DFT results

| crystal | space group | system | theory | remark | result |
|---|---|---|---|---|---|
| BiSbOS₂ | P4/nmm | substitutional phosphorus on the sulfur site (1-fold site), x_P = 12.5% | HSE06+D3(BJ) | doubtful | total spin moment ms of the cell 0.111 μ_B; largest atomic spin magnetic moment 0.042 μ_B; calculated widest gap in the density of states around EF 0.263 eV |
| ordered NaGa₀.₅Al₀.₅O₂ | I-4 | - | HSE06 | - | directional harmonic mean hole mass ⟨1/mh*⟩⁻¹ 2.708 m₀ |
| α-WP₂ | - | substitutional silver on the tungsten site, substituted fraction x = 1/12 | MACE-MPA-0 (machine-learned potential) | - | ΔE_sub 3.15 eV |
| delafossite PdCoO₂ | R-3m | substitutional rhenium on the cobalt site, substituted fraction x = 1/7 | PBEsol | - | average DOS within approximately ±0.4 eV of the Fermi level 0.420 states/eV per atom; spin polarisation of the electronic states near the Fermi level 3.56 %; total spin moment ms of the cell 2.185 μ_B; largest atomic spin magnetic moment 1.178 μ_B |
| Sc2RuCo | P4/mmm | - | r²SCAN | - | unit-cell parameter a 3.157 angstrom; length of lattice vector c 6.267 angstrom |
| AgSbTe₂ | P-3m1 | - | r²SCAN | - | unit-cell parameter a 4.296 angstrom; length of lattice vector c 21.23 angstrom |
| Cu₄CoSn₂S₇ | C2 | - | PET-OMat-S+D3(BJ) (machine-learned potential) | not the ground state | ΘD (elastic) 289.3 K |
| Ca₂MnTaO₆ | P2₁/m | neutral calcium vacancy (site 2 of 2), 40 atoms per supercell, pure elements as reference | PBEsol | - | E_f 4.99 eV |